tetragonal CaMnSi (calcium manganese silicide) [P4/nmm, no. 129], neutral vacancy on the silicon sublattice, pure-element reservoirs, 24-atom supercell by vdW-DF2 (remark: doubtful: it includes the strain energy of another functional's geometry) → defect formation energy 2.25 eV
rhombohedral Ge3Si [R3m, no. 160], substitutional bismuth impurity at the germanium site (next to 4 Ge), substituted fraction x = 1/21 by r²SCAN (remark: doubtful) → substitution energy 1.56 eV